First-principles data

formula, symmetry, theory, result
Sr6CdZr(BO3)6, "R-3, #148", DD-RSH-CAM with spin-orbit coupling, calculated band gap 8.0 eV
Ti8C4N3, C2/m, "r²SCAN, with independent particles", film's extinction coefficient k at 365 nm 2.08; film's refractive index n at 365 nm 2.99